First-principles data

the aqueous cleavage of the Ga-P bond of Ga(OH)2(H2O)-PH2 (a cluster model of GaP) by water, 6 further explicit waters, in pure water, hydrolysis by ωB97M-V/C-PCM//B3LYP-D4 (remark: this method missed its lab check; includes the metal's uptake of water; the metal may hold too few waters) -> G_rel of the reactant complex (RC) at 25 °C, with the infinitely separated reactants set to zero -22.3 kJ/mol, Gibbs energy of the first transition state relative to the separated reactants (2 H transfers, 25 °C) 47.6 kJ/mol, free-energy change at 25 °C from the separated reactants to the intermediate with the bond unbroken and no new group besides water on the metal 19.9 kJ/mol, ΔG of the product complex vs. separated reactants (25 °C) -20.5 kJ/mol
aqueous silicon–hydrogen bond oxidation in the Si(GeH3)3–H cluster model of SiGe with H2O2 as the oxidant, stepwise oxidation mechanism, 3 additional explicit waters, etchant concentration 1 mol/L by ωB97M-V/SMD//B3LYP-D4 (remark: this method missed its lab check) -> G_rel of the reactant complex (RC) at 25 °C, with the infinitely separated reactants set to zero 26.8 kJ/mol, ΔG(separated reactants → intermediate adduct) at 25 °C 106.2 kJ/mol, Gibbs free energy change from the free reactants to the second transition state (H–O bond forms as the Si–H and O–O bonds break) at 25 °C 146.3 kJ/mol, ΔG of the product complex vs. separated reactants (25 °C) -383.9 kJ/mol
the aqueous cleavage of the Si-N bond of Si(NH2)3-NHSiF3 (a cluster model of silicon nitride) by HF2⁻, 3 further explicit waters, etchant at 1 mol/L, associative path by ωB97M-V/C-PCM//B3LYP-D4 (remark: this method missed its lab check) -> G_rel of the reactant complex (RC) at 25 °C, with the infinitely separated reactants set to zero 28.6 kJ/mol, ΔG‡(TS1) vs. separated reactants (Si–F formation, 25 °C) 61.1 kJ/mol, relative free energy ΔG of the adduct IM1 at 25 °C (separated reactants taken as zero) -25.7 kJ/mol, ΔG(separated reactants → TS2) at 25 °C with 2 H transfers in TS2 50.2 kJ/mol, G_rel of intermediate 2 (adduct, 25 °C, reference: reactants at infinite separation) 48.4 kJ/mol, ΔG of the product complex vs. separated reactants (25 °C) -0.4 kJ/mol
rupture of the SiF-Si backbond by HF2⁻ in an aqueous medium at a dimer of Si(100) modeled as a Si9 cage with H termination, associative pathway, 3 additional explicit waters, etchant concentration 1 mol/L by LC-ωPBE-D3(BJ)/SMD//B3LYP-D4 (remark: this method missed its lab check) -> G_rel of the reactant complex (RC) at 25 °C, with the infinitely separated reactants set to zero 29.4 kJ/mol, ΔG‡(TS1) vs. separated reactants (Si–F formation, 25 °C) 52.6 kJ/mol, relative free energy ΔG of the adduct IM1 at 25 °C (separated reactants taken as zero) 41.6 kJ/mol, relative Gibbs energy ΔG of INT2 (bond cleaved, incoming group bound to the central atom, 25 °C, separated reactants as zero) 89.5 kJ/mol, ΔG(INT3) vs. separated reactants (bond broken, new group on the center, 25 °C) 78.7 kJ/mol, ΔG of the product complex vs. separated reactants (25 °C) -79.9 kJ/mol
the aqueous cleavage of the Sn-O bond of Sn(OH)3-OZn(OH)(H2O)2 (a cluster model of an oxide of In, Ga, Zn or Sn, such as IGZO or ITO) by oxalic acid, 3 further explicit waters, etchant at 1 mol/L by ωB97M-V/C-PCM//B3LYP-D4 (remark: this method missed its lab check; includes the metal's uptake of water; the metal may hold too few waters; forms with a further bridge, which can be much lower, were left out) -> G_rel of the reactant complex (RC) at 25 °C, with the infinitely separated reactants set to zero -36.3 kJ/mol, ΔG of the product complex vs. separated reactants (25 °C) -146.7 kJ/mol
nucleophilic cleavage of the Ge–H bond in Ge(GeH3)F2–H (a cluster model for Ge) by the F⁻ anion in aqueous media, associative pathway, 3 additional explicit waters, etchant concentration 1 mol/L by ωB97M-V/SMD//B3LYP-D4 (remark: this method missed its lab check) -> G_rel of the reactant complex (RC) at 25 °C, with the infinitely separated reactants set to zero 33.5 kJ/mol, relative free energy ΔG of the adduct IM1 at 25 °C (separated reactants taken as zero) 4.0 kJ/mol, relative free energy of TS2 at 25 °C (Ge-O bond formation, separated reactants taken as zero) 61.3 kJ/mol, G_rel of intermediate 2 (adduct, 25 °C, reference: reactants at infinite separation) 57.2 kJ/mol, Gibbs energy of the third transition state relative to the separated reactants (Ge-H breaks and 3 H transfers, 25 °C) 142.5 kJ/mol, ΔG of the product complex vs. separated reactants (25 °C) -24.0 kJ/mol
bond-breaking attack by water, assisted by H2NCH2CH2NH2, on the Si–C bond of the low-k SiOCH model cluster Si(OH)3–CH3 in the aqueous phase, associative pathway, 3 additional explicit waters, etchant concentration 1 mol/L by r2SCAN-D4/SMD//B3LYP-D4 (remark: this method missed its lab check) -> G_rel of the reactant complex (RC) at 25 °C, with the infinitely separated reactants set to zero 1.3 kJ/mol, ΔG_TS1 referenced to the separate reactants (Si–O bond making and H transfer, T = 25 °C) 51.5 kJ/mol, ΔG(separated reactants → intermediate adduct) at 25 °C 49.1 kJ/mol, G_rel(TS2) at 25 °C (Si–C bond rupture and H transfer, separated reactants = 0) 145.3 kJ/mol, ΔG of the product complex vs. separated reactants (25 °C) -98.3 kJ/mol
the aqueous cleavage of the Si-H bond of Si(OH)F2-H by F⁻, 3 further explicit waters, etchant at 1 mol/L, associative path by PBE0-D3(BJ)/SMD//B3LYP-D4 (remark: this method missed its lab check) -> G_rel of the reactant complex (RC) at 25 °C, with the infinitely separated reactants set to zero 11.7 kJ/mol, ΔG(separated reactants → intermediate adduct) at 25 °C -9.7 kJ/mol, Gibbs energy of the second transition state relative to the separated reactants (Si-O forms, Si-H breaks and 3 H transfers, 25 °C) 82.7 kJ/mol, ΔG of the product complex vs. separated reactants (25 °C) -88.4 kJ/mol